Simulation summary

compound, system, functional, remark, result
bare Cu(111) slab, "reaction C12H28NSi* + H2O → SiMe2(nOct)(NMe2) + OH* at a full inhibitor layer of (dimethylamino)dimethyl(octyl)silane (bound by SiMe2(nOct)(NMe2) → SiC12H28N* + ½ H2; 1.3 per nm²), lateral cell area: 1.48 nm²", RPBE//r2SCAN+rVV10, r2SCAN+rVV10 missed its lab check on layers' densities and losses; crowded by its periodic images, reaction barrier from the adsorbed state 1.16 eV; transition-state energy relative to the separated reactants 1.25 eV
"TiN(111), with a full layer of F in the places of the next N", "reaction MoOCl4 → MoCl4* + O* (in which further bonds part too), 0.93 nm² cell", optB88-vdW//r2SCAN+rVV10, r2SCAN+rVV10 missed its lab check on barriers; a structure isn't fully relaxed; includes a rearrangement of the surface; its electronic state is in doubt; other bonds change too; the path was followed in a higher electronic state; the saddle may be that of another motion, reaction barrier from the adsorbed state 0.36 eV